Computed values

Task: estimate the r²SCAN+rVV10 result for a shorted thin-film capacitor of wurtzite-structured Al$_{0.86}$Sc$_{0.14}$N(0001) with N-terminated VN(111) as top and bottom electrodes (8 cation monolayers, zigzag-chain minority-cation order, rs-VN epitaxially strained to the film, abrupt interfaces, single-domain state, values for the interface that P points toward) (remark: not checked against measurements; an electrode reconstructed).
Answer: area-normalised count of contacts from film aluminum to electrode nitrogen 9.9 per nm², minimum d(Al–N) across the interface (film Al, electrode N) 1.93 Å, mean separation of film Al and electrode N atoms in contact across the interface 2.01 Å, area-normalised count of contacts from film scandium to electrode nitrogen 4.9 per nm², minimum d(Sc–N) across the interface (film Sc, electrode N) 2.37 Å and mean separation of film Sc and electrode N atoms in contact across the interface 2.38 Å

Q: What does HISS give for V_N near the interfaces of Si$_{3}$N$_{4}$ on polar-terminated Al$_{0.25}$Ga$_{0.75}$N (distance into Al$_{0.25}$Ga$_{0.75}$N from interface 1 of 1.4 Å, interface 1 being the metal-polar (0001) face of Al$_{0.25}$Ga$_{0.75}$N against Si$_{3}$N$_{4}$, neighbours 4 Ga) (remark: one site in one model; the same calculation in HSE06 missed its lab check)?
A: The Fermi level position above the Al$_{0.25}$Ga$_{0.75}$N VBM where the stable charge state changes between +3 and +1 is 1.08 eV, the Fermi level position above the Al$_{0.25}$Ga$_{0.75}$N VBM where the stable charge state changes between +1 and 0 is 3.81 eV and the Fermi level position above the Al$_{0.25}$Ga$_{0.75}$N VBM where the stable charge state changes between 0 and -1 is 4.02 eV.

Q: What does r²SCAN+rVV10//rev-vdW-DF2 give for the loss of one H atom from adsorbed Ir(CH$_{2}$CHCH$_{2}$)(CO)$_{3}$ to the Ir(111) surface, leaving Ir(CH$_{2}$CHCH)(CO)$_{3}$* and H*, at an oxygen precoverage of 7.4 atoms per nm² (slab cell with a surface area of 1.61 nm²) (remark: the same calculation in rev-vdW-DF2 missed its lab check on clean surfaces' barriers; the barrier may be far too high, as the path may not begin at the reactant's lowest pose; the clean surface was searched harder than the layer)?
A: The ΔE$_{TS}$ relative to the clean surface (gas-phase reference for both) is 1.95 eV.

Task: estimate the r²SCAN-D4//ωB97X-D3(BJ) result for the gas-phase dissociative electron attachment e⁻ + Zr(NHtBu)(OMe)3 → Zr(NHtBu)(OMe)2⁻ + OCH3 (remark: not checked against measurements).
Answer: thermochemical reaction threshold ΔE(0 K) 4.46 eV

Q: What does harmonic transition-state theory on RPBE//rev-vdW-DF2 give for dissociation of adsorbed CH$_{3}$ into CH$_{2}$* and H* on Al-terminated NiAl(100)?
A: The log10 of the forward rate constant in s⁻¹ at 200 °C is -1.5, the log10 of the forward rate constant in s⁻¹ at 300 °C is 0.8, the log10 of the forward rate constant in s⁻¹ at 400 °C is 2.5 and the log₁₀(k_−1/s⁻¹), reverse step, per site with θ = 1 for each reacting adsorbate, T = 300 °C is 0.3.

Task: estimate the transition-state theory on RPBE-D3(0) on r²SCAN+rVV10 geometries result for one He atom on a suspended, one-atom-thick h-BN sheet with a divacancy (remark: not checked against measurements; rough, by a factor of ten or more; no tunnelling).
Answer: log10 k (through-sheet barrier-crossing rate k in s⁻¹ per opening, from gas at 1 bar, 25 °C) -28.1 and log10 k (through-sheet barrier-crossing rate k in s⁻¹ per opening, from gas at 1 bar, 400 °C) -8.6

Task: estimate the r²SCAN on r²SCAN+rVV10 geometries result for a surface O atom (bonded to 3 Al, and to Si of the adsorbate; 0.1 Å below the adsorbate-free surface's top heavy atom; one of 2 alike) beside the adsorbed product of the step SiH3* → SiH2* + H* (earlier: SiH3(NiPr2) dissociates at its bond to NiPr2) on bare α-Al$_{2}$O$_{3}$ (0001) substrate (areal coverage of 0.73 per square nanometer) (remark: the product may have lower forms).
Answer: ground-state Bader charge of O -1.68 e, q$_{Bader}$(O) with the core hole (hole charge included) -0.98 e and peak-to-peak variation of the initial-state oxygen 1s shift among like atoms 0.35 eV

Task: estimate the DD-PBE0 on HSE06 geometries result for an In substitutional adjacent to an Au substitutional (In$_{Si}$–Au$_{Si}$) in diamond cubic Si (charge -1, spin 1/2, about Cs symmetry, nucleus: Si with 3 Si at 2.32 to 2.35 Å and 1 Au at 2.35 Å, 4.13 Å from the atom with the most spin).
Answer: Voronoi spin population of the atom 0.011 electrons

Q: What does RPBE on r²SCAN geometries give for Zn migration by the vacancy mechanism in Mo2C (space group Pbcn) (on Mo's site, paired with a vacancy of Mo, axes a < c < b) (remark: not checked against measurements; activation energies built on it missed their lab check)?
A: The migration barrier E$_{m}$ (∥ [001]) is 2.74 eV, the upper bound on the 3D migration barrier is 2.76 eV and the highest saddle-point energy for solute jumps, relative to the most stable solute–vacancy pair is 2.58 eV.

Task: estimate the PW6B95-D3(BJ)//ωB97X-D3(BJ) result for an intermediate of the gas-phase ligand exchange Mo(CH2CHCH2)Cp(CO)2 + GeH4 → MoHCp(CO)2 + GeH3CH2CHCH2 (singlet, containing the reactant's Mo–C bond and the product's Mo–H bond but no other reacting bond) (remark: not checked against measurements).
Answer: enthalpy at 298 K with respect to the infinitely separated reactants 84.2 kJ/mol

Q: What does HSE06 give for Sn on Hf's site next to W on Hf's site in monoclinic HfO2 (space group P21/c) (charge +1, spin 1/2, about C1 symmetry, nucleus: O with 1 W at 1.93 Å and 2 Hf at 2.17 Å, 1.93 Å from the atom with the most spin)?
A: The ¹⁷O isotropic hyperfine coupling constant is 3.53 MHz, the axial component of the ¹⁷O hyperfine tensor, (A∥ − A$_{iso}$)/2 is -6.11 MHz, the Voronoi spin population of the atom is 0.032 electrons and the N$_{p}$↑ − N$_{p}$↓ in the atom's PAW sphere is 0.004 electrons.

Task: estimate the rev-vdW-DF2//r²SCAN+rVV10 result for the removal of one surface atom as CF4(g) on diamond(100)-(2×1), with one H on each dimer atom, after replacing 15.8 H per nm² by F (1.01 nm² slab cell) (remark: not checked against measurements; an upper bound).
Answer: ΔE$_{rem}$ (minimum over sites found, any ligands supplied by the surface) 7.02 eV

Q: What does LAK on r²SCAN geometries give for a Zn atom (bonded to 4 O at 1.93 to 2.01 Å) in amorphous phase of In-Ga-Zn-O with 3:1:1 cation stoichiometry (no defects, quench #7) (remark: such values missed their lab check; a learned potential made the glass)?
A: The C_Q(⁶⁷Zn) is 13.7 MHz.

Task: estimate the LAK on r²SCAN geometries result for an O atom (bonded to 2 In, 1 Ga and 1 Zn; 3.97 Å from the defect) at interstitial H (charge +1; as a hydroxyl; nearest metals Zn at 2.3 Å, Zn at 2.4 Å, Ga at 2.8 Å, Zn at 3.1 Å and Ga at 3.2 Å) in amorphous phase of In-Ga-Zn-O with 1:1:2 cation stoichiometry (remark: such values missed their lab check; a learned potential made the glass).
Answer: oxygen-17 quadrupolar coupling C_Q -1.94 MHz

Q: What does transition-state theory with Eckart tunneling on PW6B95-D3(BJ)//ωB97X-D3(BJ) give for the reaction of SiCl(CH$_{3}$)$_{3}$ with CH$_{3}$CH$_{2}$OH to form SiCl(CH$_{3}$)$_{2}$(OCH$_{2}$CH$_{3}$) and CH$_{4}$ in the gas phase (remark: the same calculation in ωB97M-V missed its lab check on rates)?
A: The log10 of the bimolecular rate constant in cm³/(molecule·s) at 100 °C (high-pressure limit) is -36.6, the log10 of the bimolecular rate constant in cm³/(molecule·s) at 200 °C (high-pressure limit) is -32.1, the log10 of the bimolecular rate constant in cm³/(molecule·s) at 300 °C (high-pressure limit) is -29.1 and the log10 of the bimolecular rate constant in cm³/(molecule·s) at 400 °C (high-pressure limit) is -27.0.

Task: estimate the rev-vdW-DF2//r²SCAN+rVV10 result for the reaction Cl(g) → Cl(surface) on Cl-covered Pd(100) at a coverage of 3.3 Cl atoms/nm², starting from the clean surface (1.21 nm² slab cell) (remark: r2SCAN+rVV10 missed its lab check; its electronic state is in doubt; r2SCAN+rVV10's magnetism here may be an artefact).
Answer: mean ΔE$_{rxn}$ from zero up to this coverage -3.47 eV